Calculated properties

At the r2SCAN+rVV10 level, a gain peak (mostly the rock of CH3 bonded to O) in the infrared difference spectrum (after less before, reacting groups only, field normal to the surface, 20 cm-1 line width) of the step Si-H* + SiPh(OMe)3 → Si-SiPh(OMe)2* + MeOH on hydrogen-terminated silicon (100)-(2×1) with one hydrogen atom at each end of every dimer (1.2 nm² cell) (remark: not checked against measurements; the product may have lower forms) shows a height-matched single-line IR intensity gained per simulation cell of 1.3 km/mol.
According to r2SCAN+rVV10, a gain peak (mostly the O-H stretch of weakly hydrogen-bonded OH bonded to Si; the 2nd highest in wavenumber of 3 such) in the infrared difference spectrum (after less before, reacting groups only, field normal to the surface, 20 cm-1 line width) of the step Hf-O-H* + TiCl4 → Hf-O-TiCl3* + HCl (earlier: HfCl4 binds at O-H and loses Cl as HCl, then H2O replaces the grafted group's Cl with OH, releasing HCl (three times)) on OH-terminated α-cristobalite SiO₂(101) with 4.9 single Si-OH groups per nm² (1.6 nm² cell) (remark: not checked against measurements; the product may have lower forms) has a height-matched single-line IR intensity gained per simulation cell of 110 km/mol.